First-principles data

1. Al3 Pt2 (P-3m1, No. 164), suspended (10-10)-oriented film, 0.8 nm in thickness,, 7 atomic layers thick, Al-terminated top and bottom, current in the [0001] direction at 300 K: DFT-r2SCAN (remark: not checked against measurements) ballistic conductance per width 2.35 G₀/nm, ballistic conductance per cross-sectional area 0.227 ×10¹⁵ S/m², ratio to the bulk's ballistic conductance per area 0.709, ratio to the bulk's conductivity (at the same constant relaxation time) 0.596